First-principles data

orthorhombic Sr2Pd5Au5 [#47], Ba_Sr (next to 6 Au and 12 Pd), substitution level 1/4 by SCAN+rVV10 → density of states within about 0.4 eV of the Fermi level 0.465 states/eV per atom
monoclinic Mg7PbGe4 [#8], dopants on mutually distant sites by LAK → density of states within about 0.4 eV of the Fermi level 0.215 states/eV per atom
monoclinic MgZnGa [#12], v_Ga^{×}, 24 atoms per supercell by r2SCAN (remark: doubtful: a label or description may not fit the structure that was computed) → density of states within about 0.4 eV of the Fermi level 0.283 states/eV per atom
orthorhombic Ti2VSi2Ge [#65] by PBEsol → density of states within about 0.4 eV of the Fermi level 0.680 states/eV per atom
orthorhombic MoCoGe4 [#26], Mo_i^{×}, 24 atoms per supercell by r²SCAN+rVV10 → density of states within about 0.4 eV of the Fermi level 0.372 states/eV per atom
trigonal AuCu3Sn4 [#164], Cu_Au^{×}, 48 atoms per supercell by vdW-DF2 → density of states within about 0.4 eV of the Fermi level 0.360 states/eV per atom
cubic CoPt3 [#221], Pd_Co, substitution level 1/8 by PBEsol → density of states within about 0.4 eV of the Fermi level 1.292 states/eV per atom, spin polarisation near the Fermi level -37.33 %, largest spin moment on one atom 1.999 μB
rhombohedral NbW7 [#166], Nb_W^{×} (site 2 of 3), 32 atoms per supercell by SG4 → density of states within about 0.4 eV of the Fermi level 0.412 states/eV per atom
Ca2Pt3AgGe4 [P-4m2], neutral Pt vacancy (5-fold site), 30-atom cell by TASK → density of states within about 0.4 eV of the Fermi level 0.386 states/eV per atom
tetragonal Ba3Ir4In4 [#121] by PBEsol → density of states within about 0.4 eV of the Fermi level 0.701 states/eV per atom
orthorhombic ZrMoSi [#69] by LDA → density of states within about 0.4 eV of the Fermi level 0.606 states/eV per atom
cubic Ti3Pt [#223], Ca_Ti, substitution level 1/24 by HSE03 → density of states within about 0.4 eV of the Fermi level 0.944 states/eV per atom